Crystal, Space group, Functional, Result
IrMg3O6, R-3, MACE-MPA-0 (machine-learned potential), G_Hill 48.02 GPa; Young's modulus (Voigt–Reuss–Hill average) 126.4 GPa; elastic modulus C11 190.1 GPa; elastic modulus C12 87.15 GPa; elastic modulus C13 79.81 GPa; elastic modulus C33 160.5 GPa
TaCs3Se3Te, Cmc2_1, PET-OMat-S (machine-learned potential), G_Hill 4.64 GPa; Young's modulus (Voigt–Reuss–Hill average) 12.17 GPa; polycrystalline Poisson's ratio ν (Hill average) 0.311; polycrystalline P-wave velocity 1.969 km/s; polycrystalline shear wave velocity 1.030 km/s; Debye temperature from elastic constants 96.60 K
Co2CrMgB4, Pmmm, SevenNet-0 (machine-learned potential), G_Hill 85.23 GPa; Young's modulus (Voigt–Reuss–Hill average) 228.6 GPa; polycrystalline Poisson's ratio ν (Hill average) 0.341; polycrystalline P-wave velocity 7.929 km/s; polycrystalline shear wave velocity 3.892 km/s; Debye temperature from elastic constants 631.3 K
CaHOBr, P63mc, MACE-MPA-0 (machine-learned potential), G_Hill 18.21 GPa; Young's modulus (Voigt–Reuss–Hill average) 48.14 GPa; elastic modulus C11 78.18 GPa; elastic modulus C12 31.55 GPa; elastic modulus C13 29.98 GPa; elastic modulus C33 67.01 GPa